Within HSE06-D3//r²SCAN+rVV10, HBr on hydroxylated β-Ga2O3(010) carrying 5.8 on-top and 5.8 bridging OH groups per square nanometre (coverage 0.73 per nm², intact) (remark: not checked against measurements; at best metastable, as a reacted form is lower in r2SCAN+rVV10) is found to have an adsorbate binding energy Eb (more negative = stronger binding) of -0.38 eV.
atomic Cl adsorbed on hydroxylated monoclinic HfO2(-111), with 2.3 terminal OH, 2.3 bridging OH and 2.3 H2O per nm² (coverage 0.76 per nm²) was studied in HSE06-D3//r²SCAN+rVV10 (remark: not checked against measurements), where its adsorbate binding energy Eb (more negative = stronger binding) equals -1.25 eV and its adsorption energy with respect to 1/2 Cl2(g) equals 0.07 eV.
Within rev-vdW-DF2, cyclo[CH2CH2CH2CHCH] adsorbed on N-terminated ε-TaN(10-11) (remark: this method missed its lab check) is found to have an adsorption energy ΔE_ads (exothermic negative) of -2.04 eV and an E_f (vs. CH4(g), H2(g)) of 2.77 eV.
Within vdW-DF2, HBr adsorbed on a bare CoSi2(111) slab with a Si-Co-Si surface trilayer (coverage 0.91 per nm², intact) (remark: not checked against measurements; at best metastable, as a reacted form is lower in r2SCAN+rVV10) is found to have an adsorbate binding energy Eb (more negative = stronger binding) of -0.20 eV.
Within HSE06-D3//r²SCAN+rVV10, Cl2 adsorbed on AlN(0001), with NH2 on three in four of the top Al atoms and NH3 on the rest (coverage 1.00 per nm², intact) (remark: not checked against measurements; the slab has an unscreened polarization field) is found to have an adsorbate binding energy Eb (more negative = stronger binding) of -0.44 eV.
Within rev-vdW-DF2//r²SCAN+rVV10, atomic H adsorbed on hydroxylated α-Al2O3(1-102), with 4.1 terminal OH and 4.1 bridging OH per nm² (coverage 0.82 per nm²) (remark: not checked against measurements) is found to have an adsorbate binding energy Eb (more negative = stronger binding) of -0.84 eV and an adsorption energy with respect to 1/2 H2(g) of 1.59 eV.
Within rev-vdW-DF2//r²SCAN+rVV10, Hf(OiPr)4 adsorbed on hydroxylated anatase TiO2(001), with 4.7 terminal OH per nm² (coverage 0.39 per nm², intact) (remark: not checked against measurements; distant slab atoms move, so it may depend on the cell's size; the real surface's reconstruction is left out; counts from the monomer, though the vapour can be largely dimers) is found to have an adsorbate binding energy Eb (more negative = stronger binding) of -2.04 eV.
adsorbed CH3C(CH2)OH on Ru(10-15) was studied in r²SCAN+rVV10//rev-vdW-DF2 (remark: the same calculation in rev-vdW-DF2 missed its lab check), where its adsorption energy ΔE_ads (exothermic negative) equals -2.23 eV and its E_form (ref. CH4(g), H2O(g), H2(g)) equals 1.50 eV.
Within rev-vdW-DF2, clean TiN(100) with adsorbed HCOOH (coverage 0.86 per nm², intact) (remark: the same calculation in r2SCAN+rVV10 missed its lab check; the program warned about an electronic state; at best metastable, as a reacted form is lower in r2SCAN+rVV10) is found to have an adsorbate binding energy Eb (more negative = stronger binding) of -1.01 eV.
Within optB88-vdW//rev-vdW-DF2, RhH(CO)4 adsorbed on Rh(111) (remark: the same calculation in rev-vdW-DF2 missed its lab check; a bond is so stretched that an adsorbate may be little more than its pieces; some starts fell apart, so it may be short-lived) is found to have an adsorption energy ΔE_ads (exothermic negative) of -3.64 eV and a ΔE_form (ref. Rh(s), CH4(g), H2O(g), H2(g)) of 4.73 eV.
Within rev-vdW-DF2//r²SCAN+rVV10, BF3 adsorbed on a freestanding MoS2 monolayer with one S vacancy per 16 top-layer S sites (coverage 0.72 per nm², intact) (remark: not checked against measurements) is found to have an adsorbate binding energy Eb (more negative = stronger binding) of -0.20 eV.
Within optB88-vdW//rev-vdW-DF2, CH2CCHCCH adsorbed on the Al/Ni-terminated NiAl(110) surface (remark: the same calculation in rev-vdW-DF2 missed its lab check) is found to have an adsorption energy ΔE_ads (exothermic negative) of -2.79 eV and an E_f (vs. CH4(g), H2(g)) of 6.44 eV.
CH3C(CH2)NH2/δ-Ni2Si(100) (Ni-terminated, axes b < a < c) was studied in r²SCAN+rVV10//rev-vdW-DF2 (remark: the same calculation in rev-vdW-DF2 missed its lab check), where its adsorption energy ΔE_ads (exothermic negative) equals -2.13 eV and its E_form (ref. CH4(g), NH3(g), H2(g)) equals 1.51 eV.
Within r²SCAN+rVV10, In(NMe2)3 adsorbed on bare amorphous InGaZnO4 (coverage 0.86 per nm², intact) (remark: not checked against measurements; one small patch, and a learned potential made the glass; counts from the monomer, though the vapour can be largely dimers) is found to have an adsorbate binding energy Eb (more negative = stronger binding) of -4.78 eV.
HNMe2 adsorbed on W(110), with half a layer of O in threefold hollows (2×1) (coverage 0.88 per nm², intact) was studied in vdW-DF2 (remark: not checked against measurements), where its adsorbate binding energy Eb (more negative = stronger binding) equals -1.01 eV.
Within RPBE-D3//r²SCAN+rVV10, MoCl5 adsorbed on a free sheet of graphene (coverage 0.77 per nm², intact) (remark: not checked against measurements) is found to have an adsorbate binding energy Eb (more negative = stronger binding) of -0.71 eV.
BuSH adsorbed on α-quartz SiO2(0001) with 9.7 geminal silanols per nm² (coverage 0.70 per nm², intact) was studied in RPBE-D3//r²SCAN+rVV10 (remark: the same calculation in r2SCAN+rVV10 missed its lab check), where its adsorbate binding energy Eb (more negative = stronger binding) equals -0.44 eV.
NH3 on the clean (001) surface of tetragonal β-Mo2N-type W2N (coverage 0.68 per nm², intact) was studied in vdW-DF2 (remark: the same calculation in r2SCAN+rVV10 missed its lab check; the surface is metastable, as it has a lower form), where its adsorbate binding energy Eb (more negative = stronger binding) equals -1.27 eV.
Within RPBE-D3//r²SCAN+rVV10, aniline adsorbed on bare wurtzite ZnO(10-10) (coverage 0.75 per nm², intact) is found to have an adsorbate binding energy Eb (more negative = stronger binding) of -1.78 eV.
Within optB88-vdW//rev-vdW-DF2, cyclo[CH2CH2CH2CHCH] adsorbed on Si-terminated C54-TiSi2(111) (remark: the same calculation in rev-vdW-DF2 missed its lab check) is found to have an adsorption energy ΔE_ads (exothermic negative) of -0.76 eV and an E_f (vs. CH4(g), H2(g)) of 4.04 eV.
Within optB88-vdW//rev-vdW-DF2, the Al/Co-terminated CoAl(110) surface with adsorbed Al(CH3CH(CH2)CH3)2Cl (remark: the same calculation in rev-vdW-DF2 missed its lab check; some starts fell apart, so it may be short-lived) is found to have an adsorption energy ΔE_ads (exothermic negative) of -2.11 eV and a ΔE_form (ref. Al(s), CH4(g), HCl(g), H2(g)) of 1.66 eV.
C2H2 adsorbed on hydroxylated m-ZrO2(-111), 4.5 bridging OH nm⁻² (coverage 0.75 per nm², intact) was studied in rev-vdW-DF2//r²SCAN+rVV10 (remark: not checked against measurements; a bond of the surface opens), where its adsorbate binding energy Eb (more negative = stronger binding) equals -0.52 eV.
Within ωB97M-V//r²SCAN+rVV10, Cl2 on a Si(100)-(2×1) slab whose dimers each hold one OH and one H, with all OH on the same side of the row (coverage 0.85 per nm², intact) (remark: not checked against measurements; at best metastable, as a reacted form is lower in r2SCAN+rVV10) is found to have an adsorbate binding energy Eb (more negative = stronger binding) of -0.30 eV.
CF2/Cu(100), clean surface (coverage 0.99 per nm², intact) was studied in vdW-DF2 (remark: the same calculation in r2SCAN+rVV10 missed its lab check), where its adsorbate binding energy Eb (more negative = stronger binding) equals -1.24 eV.
PH3 adsorbed on Ni/Si-terminated NiSi(010) (axes b < a < c) was studied in optB88-vdW//rev-vdW-DF2 (remark: the same calculation in rev-vdW-DF2 missed its lab check), where its adsorption energy ΔE_ads (exothermic negative) equals -1.01 eV.
TaCl5 adsorbed on Ir(111)-(2×2)-O with 0.25 ML O in fcc hollows (coverage 0.98 per nm², intact) was studied in vdW-DF2 (remark: not checked against measurements; at best metastable, as a reacted form is lower in r2SCAN+rVV10; a bond of the surface opens), where its adsorbate binding energy Eb (more negative = stronger binding) equals -1.92 eV.
Within RPBE-D3//r²SCAN+rVV10, ZrCl4 adsorbed on a free monolayer of WSe2 (coverage 0.66 per nm², intact) (remark: not checked against measurements) is found to have an adsorbate binding energy Eb (more negative = stronger binding) of -0.54 eV.
Hf(NMe2)4 adsorbed on Ge(100)-(2×1), with one OH and one H on each dimer, and every OH on the same side of the row (coverage 0.78 per nm², intact) was studied in HSE06-D3//r²SCAN+rVV10 (remark: not checked against measurements; at best metastable, as a reacted form is lower in r2SCAN+rVV10), where its adsorbate binding energy Eb (more negative = stronger binding) equals -1.31 eV.
AlH2Cl adsorbed on the Al/Sc-terminated Al3Sc(111) surface was studied in optB88-vdW//rev-vdW-DF2 (remark: the same calculation in rev-vdW-DF2 missed its lab check; some starts fell apart, so it may be short-lived), where its adsorption energy ΔE_ads (exothermic negative) equals -1.71 eV and its reaction energy of formation from solid aluminum, gaseous HCl and gaseous H2 equals -2.10 eV.
Within RPBE//rev-vdW-DF2, surface-bound MoF3 on silicon-terminated tetragonal MoSi2(112) (remark: the same calculation in rev-vdW-DF2 missed its lab check) is found to have an adsorption energy ΔE_ads (exothermic negative) of -2.38 eV and a reaction energy of formation from solid molybdenum, gaseous HF and gaseous H2 of -1.43 eV.
Within optB88-vdW//rev-vdW-DF2, HCHO adsorbed on the Al/Rh-terminated RhAl(110) surface (remark: the same calculation in rev-vdW-DF2 missed its lab check) is found to have an adsorption energy ΔE_ads (exothermic negative) of -1.24 eV and an E_form (ref. CH4(g), H2O(g), H2(g)) of 1.02 eV.
Within RPA+rSE@PBEsol//r²SCAN+rVV10, SiMe3(NMe2) adsorbed on β-Si3N4(0001) with 6.0 NH2 and 6.0 NH per nm² (coverage 0.67 per nm², intact) (remark: not checked against measurements) is found to have an adsorbate binding energy Eb (more negative = stronger binding) of -0.49 eV.